First-principles data

With PBEsol, we obtain for HfZrCGe (P-6m2) a volume of 15.8 Å³/atom. Calculations on Ba5AsP7 (Cm) with PET-OMat-S (machine-learned potential) yield a formation energy of -0.81 eV/atom. With WC, we obtain for Re2CoZn (P4mm) a calculated band gap of 0.00 eV. With r²SCAN, we obtain for CaTi2N3 (Immm) an electron-phonon coupling constant λ of 0.369 and an electrons' mean free path at 300 K of 5.053 nm.